Simulation summary

compound; system; theory; remark; isotropic hyperfine constant a of yttrium-89 [MHz]; anisotropic ⁸⁹Y hyperfine parameter b (A∥ = a + 2b) [MHz]
C-type yttrium sesquioxide; N-on-O substitution (NO), charge +3, spin 1, about C1 symmetry, nucleus: Y with 6 O at 2.13 to 2.63 Å, 3.39 Å from the atom with the most spin; HSE06; "this charge is never the stable one; the isotropic part lacks core polarization"; -2.23; -0.54